Q: What does PBEsol give for diffusion of the pair of substitutional Cu and a vacancy on Ti sites along the Σ3 (112)[1-10] symmetric tilt grain boundary in rock-salt TiN (remark: not checked against measurements)?
A: The defect segregation energy, E_seg, from the TiN bulk to the boundary (negative for attraction) is -1.80 eV.